Simulation summary

Calculations on gaseous SiCpH2 (name: (cyclopentadienyl)dihydridosilicon) with ωB97M-V//ωB97X-D3(BJ) yield a Si 3p character of the added electron's orbital after structural rearrangement of the anion of 65 %, a Si 3s character of the added electron's orbital after structural rearrangement of the anion of 22 %, a H 1s character of the added electron's orbital after structural rearrangement of the anion of 7 %, a C 2p character of the added electron's orbital after structural rearrangement of the anion of 5 % and an RMS orbital radius r_rms of the additional electron in the rearranged negative ion of 1.8 angstrom.